Compound	Symmetry	System	Method	Remark	Specific surface energy [J/m^2]	measured
Cs2AuH2	P4/mnc	(101) surface	r2SCAN+rVV10	perhaps lowered by a distortion	0.17	-
(01-13)-oriented ZrCu2As2 surface	P-3m1, No. 164	-	r2SCAN meta-GGA	-	0.66	-
(001)-oriented Bi2O2SeCl surface	P4/nmm, No. 129	-	r2SCAN+rVV10	-	0.24	-
diamond cubic Si	Fd-3m	(211) surface	r2SCAN meta-GGA	-	1.66	Si (Fd-3m): surface energy 1.23 J/m² ({111} implied)